Calculated properties

- reaction Al(N(CH3)2)3* → Al(N(CH3)2)2* + N(CH3)2* on Al-terminated θ-CuAl2(001) precovered with 15.9 Al per nm², 1.83 nm² cell: optB88-vdW//rev-vdW-DF2 (remark: the same calculation in rev-vdW-DF2 missed its lab check on clean surfaces' barriers; an adsorbed state may be short-lived; the surface itself rearranges) forward activation barrier from the adsorbed reactant 0.73 eV
- amorphous In2O3, O atom (bonded to 4 In; 2.34 Å from the defect) at interstitial H (charge +1; as a hydroxyl; nearest metals In at 2.5 Å, In at 2.6 Å, In at 2.6 Å, In at 3.0 Å and In at 3.4 Å): r2SCAN (remark: not checked against measurements; a learned potential made the glass; without the cell's charged background, about 0.2 eV higher per unit of positive charge; with the core hole its sign may differ) initial-state oxygen 1s core-electron binding energy minus its mean value in the film without defects 0.02 eV, initial-state oxygen 1s core-electron binding energy minus that of the same atom without the defect 0.16 eV
- bare (0001)-oriented cobalt surface, ordered monolayer of the thiol C12H26S (R-SH → RS* + ½ H2, R = dodecyl), 3.81 molecules per nm², 1 per cell: rev-vdW-DF2 (remark: this kind of calculation missed its lab check; such tilts were far too large) chain tilt angle from the surface normal 50 deg
- gas-phase ligand exchange between InF3 and SiCl(CH3)3 to form InClF2 and SiF(CH3)3: PBE0-D3(BJ)//ωB97X-D3(BJ) (remark: not checked against measurements) enthalpy change of the reaction at 298 K -97.6 kJ mol⁻¹
- oxygen vacancy (V_O) in the vicinity of the Si4O5N2/Si(001) interface, 0.8 Å into the amorphous Si4O5N2 from interface 1, total charge 0, reaction: among the atoms of Si-Si + HF, a step that breaks F-H and forms Si-F and Si-H: r2SCAN (remark: one path at one site in one model; a more direct path may be much lower; an end point may not be fully relaxed; may include a change elsewhere in the stack; more than one step, with one saddle converged; the path dips below its end; the products have a lower arrangement; only H's modes are counted; not checked against measurements) ZPE correction to E_a,fwd with ordinary hydrogen (protium) -0.052 eV, ΔE_ZPE‡ (forward, D) -0.037 eV, zero-point correction to the reverse barrier with hydrogen -0.014 eV, zero-point vibrational energy correction to the reverse activation barrier, deuterium isotope -0.010 eV, zero-point energy correction to the reaction energy, with hydrogen -0.038 eV, ΔE_ZPE (reaction, D) -0.027 eV
- amorphous In-Zn oxide (In:Zn = 1:5), O atom (bonded to 4 Zn at 1.91 to 2.03 Å), defect-free, quenched sample 6: r2SCAN (remark: such values missed their lab check; a learned potential made the glass) ¹⁷O C_Q 2.19 MHz, asymmetry parameter of the nuclear quadrupole interaction 0.65
- hexagonal lanthana, C-on-O substitution (C_O), net spin 1 μB at charge +1 and 2 μB at charge 0, in a metastable form at charge +1: HISS (remark: one charge is never the lowest (negative U); a lower electronic state was found; this method missed its lab check) (+1/0) level relative to the valence band maximum 2.30 eV, (+1/0) level's depth below the conduction band minimum 3.60 eV
- bare θ-TaN(0001), ending in Ta, N atom (in C2H6N; bonded to 2 C, and to 3 Ta of the surface) of reacted SiMe2(NMe2)2 (split into C4H12NSi (on Ta) and C2H6N (on Ta)), coverage 1.12 per nm²: PBEsol ΔSCF on r2SCAN+rVV10 geometries (remark: its lab check passed, but had no case like this; the surface is metastable, as it has a lower form; other products may be lower) N 1s BE (vs. E_F, one-point calibration to experiment) 399.62 eV, N 1s CLS relative to the substrate component 1.40 eV
- freestanding Hf0.5Zr0.5O2 membrane with (001) faces and 6 cation layers, derived from the polar oIII polymorph (Pca2_1), polar axis c, Hf and Zr in alternate planes, 1×2 cell, with 2 × (OH⁻ added on the positive face and H⁺ added on the negative face), doped with 2 In for Hf and 1 O vacancy per 53 Å² cell, dopants in the outermost cation layer at the polarization's negative face: r2SCAN+rVV10 (remark: this method missed its lab check; includes a lasting rearrangement of the host; includes a rearrangement of a face with the dopants in the middle) segregation energy of In from the film's middle, negative if favorable -0.488 eV per In
- bixbyite yttria, N-N pair (N_O–N_O), charge -1, spin 1/2, about C2 symmetry, nucleus: O with 4 Y at 2.25 to 2.32 Å, 2.99 Å from the atom with the most spin, mean of 2 alike: HSE06 (remark: this charge is never the stable one) ¹⁷O hyperfine coupling (A_xx + A_yy + A_zz)/3 -1.32 MHz, ¹⁷O anisotropic HFCC A_aniso (A∥ = A_iso + 2A_aniso) -1.20 MHz, C_Q(¹⁷O) -0.83 MHz, nuclear quadrupole coupling asymmetry η 0.33, local spin population from Voronoi analysis 0.006 electrons, N_p↑ − N_p↓ in the atom's PAW sphere 0.005 electrons
- protonolysis reaction Si(OCH3)4(g) + N2H4(g) → Si(NHNH2)(OCH3)3(g) + CH3OH(g): r2SCAN-D4//ωB97X-D3(BJ) (remark: the same calculation in ωB97M-V missed its lab check on activation energies) enthalpy barrier at 298 K with respect to the free reactants on the singlet potential energy surface 91.8 kJ mol⁻¹
- diamond cubic silicon, Au-Si pair (Au_Si–Si_i), net spin 1 μB at charge 0 and 0 μB at charge -1, in a metastable form at charge -1: r2SCAN (remark: it has rearranged away from the named sites; one charge is never the lowest (negative U); one charge would lose its carrier to a band; this method missed its lab check) (0/-1) level relative to the valence band maximum 0.78 eV, (0/-1) level's depth below the conduction band minimum -0.01 eV
- a-InGaO (In:Ga = 1:2), O atom (bonded to 1 In and 2 Ga; 3.03 Å from the defect) at an O vacancy (charge +2; the missing O was bonded to 3 Ga; nearest metals Ga at 2.1 Å, Ga at 2.4 Å, Ga at 2.5 Å, In at 3.2 Å and Ga at 3.3 Å): r2SCAN (remark: such values missed their lab check; a learned potential made the glass) ¹⁷O C_Q 5.59 MHz, asymmetry parameter of the nuclear quadrupole interaction 0.38
- added nitrogen atom in amorphous W64B20N16, in one cell, at the most stable site, with nearby atoms W 2.04, W 2.08, W 2.08, W 2.26, W 2.32 Å away, without zero-point energy: r2SCAN (remark: not checked against measurements; a site's energy may be too low, if the glass itself settled; a most stable site has a host atom moved to another place, and a lower one may have been missed; a learned potential made the glass) energy change per atom on dissolving from N2 gas into the most stable site -1.48 eV
- rhombohedral BTO (No. 160), Zr-on-Ba substitution (Zr_Ba): HSE06 r_min(Zr–O), charge state q = +2 2.03 Å, off-center displacement of Zr (charge state +2) 0.86 Å, r_min(Zr–O), charge state q = +1 2.04 Å, off-center displacement of Zr (charge state +1) 0.84 Å
- fluorine-terminated anatase TiO2(101) (5.2 terminal F/nm², 5.2 bridging F/nm²), C atom (bonded to 3 H and O) of intact adsorbed MeOH, coverage 0.86 per nm²: HSE06 ΔSCF on r2SCAN+rVV10 geometries (remark: its lab check passed, but had no case like this) binding energy E_b of the carbon 1s level with respect to the vacuum level of the surface without adsorbates (calibrated to one measured line) 293.08 eV
- gaseous CH2Br, name: bromomethyl radical: binary-encounter-Bethe (BEB) theory on G0W0 levels//ωB97X-D3(BJ) (remark: not checked against measurements) Maxwellian electron-impact ionization rate coefficient at T_e = 2 eV 2.6e-16 m³/s, Maxwellian electron-impact ionization rate coefficient at T_e = 3 eV 1.9e-15 m³/s, Maxwellian electron-impact ionization rate coefficient at T_e = 5 eV 1.2e-14 m³/s, Maxwellian electron-impact ionization rate coefficient at T_e = 10 eV 5.5e-14 m³/s
- monoclinic zirconium dioxide, Al-Ta pair (Al_Zr–Ta_Zr), charge +1, spin 1/2, about C1 symmetry, nucleus: Zr with 7 O at 2.04 to 2.31 Å, 2.31 Å from the atom with the most spin: DD-PBE0 on HSE06 geometries (remark: a lower, rearranged state exists; the isotropic part is numerically unsure by about 3 MHz; the isotropic part lacks core polarization) isotropic component of the ⁹¹Zr hyperfine tensor 9.08 MHz
- decomposition of adsorbed cyclo[CH2CH2CHCHCH] to adsorbed cyclopentadiene and adsorbed H on Rh(100): rev-vdW-DF2 (remark: this method missed its lab check) forward activation barrier from the adsorbed reactant 0.20 eV
- gas-phase ligand exchange Ru(C2H5)Cp(CO)2 + SiH2I2 → RuCpI(CO)2 + SiH2ICH2CH3: ωB97X-D3(BJ) length of the new ruthenium–iodine bond in the first reaction product 2.65 Å, Mayer's bond order for the new ruthenium-iodine bond in the first-listed product 0.92, Hirshfeld partial charge on the Ru atom of the first product 0.29 e, length of the newly formed Si–C bond in the second product 1.86 Å, Mayer bond order (MBO) of the newly formed Si–C bond in the second product 1.09, net charge on Si in the second product from Hirshfeld population analysis 0.30 e
- monoclinic hafnia (No. 14), N-Li pair (N_O–Li_i), charge -1, spin 1/2, on the O site with 4 Hf at a mean 2.20 Å, about C1 symmetry, nucleus: O with 4 Hf at 2.10 to 2.27 Å, 2.22 Å from the atom with the most spin: PBEsol on HSE06 geometries (remark: this charge is never the stable one) ¹⁷O hyperfine coupling (A_xx + A_yy + A_zz)/3 -4.62 MHz, ¹⁷O anisotropic HFCC A_aniso (A∥ = A_iso + 2A_aniso) -6.89 MHz, local spin population from Voronoi analysis 0.073 electrons
- 1L CdCl2 on 1L SnSe2 in parallel orientation with AbC BcA registry, sites lettered from the bottom, anions in capitals, strained to a common lattice: r2SCAN+rVV10 (remark: not checked against measurements) bilayer energy minus that of the AbC AbC stacking sequence 0.45 meV per unit cell, vertical distance between the nearest atomic planes of adjacent layers 3.142 Å, ΔV (top vacuum − bottom vacuum) 53.7 mV, interlayer shear mode (SM) frequency for rigid layers 14.6 cm-1, interlayer breathing mode frequency in the rigid-layer approximation 28.7 cm-1, interlayer electron transfer (bottom to top) -1.66 ×10¹² cm⁻²
- cubic ordered Mg0.125Zn0.875Se (No. 216), Bi-on-Zn substitution (Bi_Zn), an ordered alloy, on the 4b site with 4 Se neighbours at a mean 2.47 Å: r2SCAN number of unpaired spins in charge state +1 0.0, number of unpaired spins in charge state 0 1
- N2O(ads) → N2(ads) + O(ads) on Mo(110) at a C6H6 precoverage of 1.7 nm⁻², 1.75 nm² cell: harmonic transition-state theory on rev-vdW-DF2 (remark: this method missed its lab check on clean surfaces' barriers) base-10 logarithm of the per-site reverse rate constant in s⁻¹ at 300 °C and unit coverages -15.7, log₁₀ of the reaction probability per gas-surface collision at 300 °C, without blocking by the layer 0.0
- N2 adsorbate on F-modified α-cristobalite SiO2(101) (F: 4.9 nm⁻²), coverage 0.61 per nm², intact: r2SCAN+rVV10 sum of the net atomic Bader charges over the adsorbate 0.00 e, change in vacuum level on adsorption -0.02 eV
- transition structure for the gas-phase insertion reaction between YCl3 and SiF2 to give Y(SiClF2)Cl2, singlet path: ωB97X-D3(BJ) abs(ν_imag) 76 cm-1, Y···F separation in the additional bonding contact between the reactants 2.26 Å, Mayer bond order for the additional inter-reactant Y-F bond 0.33, Hirshfeld partial charge summed over the first reactant's atoms 0.10 e
- a-InGaZnO (In:Ga:Zn = 2:1:3), O atom (bonded to 2 Ga and 1 Zn at 1.82 to 1.97 Å), defect-free, quenched sample 6: HSE06 on r2SCAN geometries (remark: such values missed their lab check; a learned potential made the glass) ¹⁷O C_Q 5.55 MHz
- cubic ruthenium metal (Ru) (No. 225), under a constant hydrostatic pressure of 8 GPa, in tension along [111], other stresses relaxed, stress and strain counted from the hydrostatic state: RPBE (remark: past the first instability in r2SCAN) tensile stress (true) at 20% extension 52.9 GPa, tensile stress (true) at 22.5% extension 52.3 GPa, tensile stress (true) at 25% extension 51.1 GPa
- alpha-quartz germania (No. 152), migration of the S interstitial, path: the lowest for long-range travel, charge +2: r2SCAN (remark: not checked against measurements) migration energy 1.13 eV
- rhombohedral indium gallium zinc oxide (ZnInGaO4) (No. 160), Pb-on-Ga substitution (Pb_Ga), ordered model, charge +1, no free-carrier scattering, averaged over directions: HSE06 (partly with r2SCAN force constants) + T-matrix and Boltzmann transport (remark: the same calculation in r2SCAN missed its lab check on dopants that give free carriers; the defect's scattering is probably a little low; the real, disordered material conducts heat much less well) critical defect concentration for a 10% drop in κ_L at 300 K 2.7e+19 per cm³, critical defect concentration for a 50% drop in κ_L at 300 K 5.9e+20 per cm³
- α-gallium(III) oxide, La-on-Ga substitution (La_Ga), neutral, La relaxed off the site, 1e20 defects/cm³, averaged over directions: HSE06 (partly with r2SCAN force constants) + T-matrix and Boltzmann transport (remark: the same calculation in r2SCAN missed its lab check; the change in the bonds probably reaches beyond the atoms calculated) κ_ph at 300 K for a 20 nm phonon-boundary scattering length 5.02 W/mK, κ_ph at 300 K for a 100 nm phonon-boundary scattering length 7.22 W/mK, κ_ph at 300 K for a 1000 nm phonon-boundary scattering length 10.2 W/mK
- H_O (one H on an O site) in amorphous Ga-Sn-Zn oxide with Ga:Sn:Zn = 1:2:4, mean over sites, Fermi level at the conduction band minimum, against ½O2 and ½H2: HSE06 (remark: a learned potential made the glass; not checked against measurements) energy required to form the defect in charge state +1 3.19 eV